a-InGaZnO4 (low density, 5.24 g/cc), Zn atom (bonded to 4 O; 3.61 Å from the defect) at an O vacancy (charge 0; the missing O was bonded to 2 Ga and 1 Zn; nearest metals Ga at 1.7 Å, Ga at 1.8 Å, Zn at 1.9 Å, Zn at 2.9 Å and Zn at 3.6 Å) by r2SCAN meta-GGA (remark: such values missed their lab check; a learned potential made the glass; the sign means little, as η is near 1) => zinc-67 quadrupolar coupling C_Q 14.2 MHz, η (EFG) 0.93